According to N12, Zr6AlN (11-20) in #148 (12.6 Å thick) (remark: doubtful: it includes the strain energy of another functional's geometry) has a γ_surf of 1.96 J/m2.
At the vdW-DF-C09 level, Hf2CN4 (10-11) in #164 (5.7 Å thick) shows a γ_surf of 1.18 J/m2.
According to optB88-vdW, the (100) surface of CaTiN2 in Pmmn (9.0 Å film) (remark: doubtful: it includes the strain energy of another functional's geometry) has a γ_surf of 1.45 J/m2.
At the SG4 level, Cu2HgGeS2Te2 (110) in #42 (5.8 Å thick) (remark: doubtful: it includes the strain energy of another functional's geometry) shows a γ_surf of 0.25 J/m2.
At the r²SCAN level, Ir5Rh4 (001) in #71 (22.8 Å thick) shows a γ_surf of 3.05 J/m2.
At the HSE03 level, Rb4IrO4 (010) in #12 (12.9 Å thick) (remark: doubtful: it includes the strain energy of another functional's geometry) shows a γ_surf of 0.55 J/m2.
According to GGA-PBEsol, the (010) surface of PdNiGeSi in Pmc21 (5.9 Å film) has a γ_surf of 1.82 J/m2.
At the HSE level, SrTiO3 (010) in #11 (7.7 Å thick) shows a γ_surf of 0.77 J/m2.
According to r2SCAN+D3(BJ)-ATM, the (100) surface of Fr2MoOCl5 in I4mm (14.5 Å film) (remark: doubtful: it includes the strain energy of another functional's geometry) has a γ_surf of 0.15 J/m2.
According to r²SCAN, the (100) surface of Ti2Pt2Pd in P4/mbm (14.6 Å film) has a γ_surf of 2.02 J/m2.
According to r²SCAN, Pd7Ag2 (11-20) in #162 (9.6 Å thick) has a γ_surf of 1.57 J/m2.
According to MACE-MPA-0 (machine-learned potential), the (10-10) surface of Y3Pt2AuZn3 in P-62m (12.6 Å film) has a γ_surf of 1.27 J/m2.
According to r²SCAN, SrCu2SiS4 (100) in #121 (6.1 Å thick) has a γ_surf of 0.40 J/m2.
According to HSE, spinel MnO2 (001) (8.0 Å thick) (remark: not the ground state) has a γ_surf of 1.15 J/m2.
According to PET-OMat-S (machine-learned potential), Ni8Al (001) in #139 (5.2 Å thick) has a γ_surf of 2.40 J/m2.
According to MS-PBEl, the (110) surface of Al2GeTe in I-42d (6.3 Å film) (remark: doubtful: it includes the strain energy of another functional's geometry) has a γ_surf of 0.65 J/m2.
At the r²SCAN level, the (100) surface of Cd5STe4 in Imm2 (6.7 Å film) shows a γ_surf of 0.31 J/m2.
At the vdW-DF level, TiNi2Si6 (10-10) in #164 (12.8 Å thick) (remark: doubtful: it includes the strain energy of another functional's geometry) shows a γ_surf of 1.14 J/m2.
According to r²SCAN, the (110) surface of Co2Pt2Ni7 in C2/m (9.7 Å film) has a γ_surf of 2.50 J/m2.
According to BEEF-vdW, the (110) surface of Sr3BeN2O in P4/mmm (13.2 Å film) (remark: doubtful: it includes the strain energy of another functional's geometry) has a γ_surf of 0.57 J/m2.
At the r2SCAN+rVV10+SOC level, the (010) surface of Sc3GaN4 in C2/m (6.2 Å film) (remark: doubtful: it includes the strain energy of another functional's geometry) shows a γ_surf of 2.70 J/m2.
At the GGA-PBEsol level, the (11-20) surface of LaFe in R-3m (7.9 Å film) shows a γ_surf of 1.23 J/m2.
According to HSE, NiCuIn4 (101) in #123 (7.1 Å thick) (remark: doubtful: it includes the strain energy of another functional's geometry) has a γ_surf of 0.86 J/m2.
According to r²SCAN, the (10-10) surface of VCu2 in P6/mmm (7.2 Å film) has a γ_surf of 2.56 J/m2.
According to vdW-DF2, CoNiZn2 (110) in #225 (6.0 Å thick) (remark: doubtful: it includes the strain energy of another functional's geometry) has a γ_surf of 1.53 J/m2.
At the vdW-DF-cx level, Pd3AuSn (001) in #15 (9.2 Å thick) (remark: doubtful: it includes the strain energy of another functional's geometry) shows a γ_surf of 1.46 J/m2.
According to PET-OMat-S (machine-learned potential), CaAu4Ag2 (101) in #139 (12.8 Å thick) has a γ_surf of 0.74 J/m2.
At the PET-OMat-S (machine-learned potential) level, Pd2AuBi (110) in #225 (7.0 Å thick) shows a γ_surf of 0.70 J/m2.
According to GGA-PBEsol, MgSO4 (110) in #141 (9.3 Å thick) has a γ_surf of 0.44 J/m2.
According to HISS, Sr2P (11-20) in #166 (6.7 Å thick) (remark: doubtful: it includes the strain energy of another functional's geometry) has a γ_surf of 0.64 J/m2.
According to MEAM (force field), TiV3 (100) in #129 (4.5 Å thick) has a γ_surf of 2.81 J/m2.
At the SevenNet-0 (machine-learned potential) level, TlFeBr3 (001) in #62 (7.5 Å thick) shows a γ_surf of 0.06 J/m2.